When Ag2F3 [C2/c] is calculated with r²SCAN, the nearest neighbours (Ag–F) is 2.09 Å.
We ran r²SCAN on Sc6PdAu5 [Cmmm] and found that its volume is 19.1 Å³ per atom.